First-principles data

At the r²SCAN+rVV10 level, an M-phase (P21/c) Hf0.5Zr0.5O2 (101) film with 8 layers of metal ions and vacuum on both sides (alternating Hf and Zr planes, 3 H2O adsorbed per 41 Å² cell on each surface) (remark: not checked against measurements; sensitive to the arrangement of H) shows a vacuum-level difference ΔE_vac between the two sides (absolute value) of 0.01 eV and an ionisation energy change ΔIE from the bare film (bulk band-edge reference, two-face average) of -0.12 eV.